HSE06 hybrid DFT gives the N-for-O substitution in amorphous Ga-Zn oxide with 1 Ga to every 2 Zn (mean over 3 sites with 2 Ga + 1 Zn around the replaced O) (remark: a learned potential made the glass; not checked against measurements, and a related check on crystals missed) a (+1/−1) CTL above the VBM of 1.39 eV.
rev-vdW-DF2 gives the band of the antisymmetric Sn-O stretch of O bonded to Hf and three Sn (the higher in wavenumber of 2 such; one mode per cell) at the reacting site after the step HfCl4 → HfCl3* + Cl* on clean SnO₂(110) (rutile) (1.3 nm² cell) (remark: not checked against measurements; the product may have lower forms; less sure, as it couples to atoms that were held) an IIR per cell (E ⊥ surface) of 22 km/mol.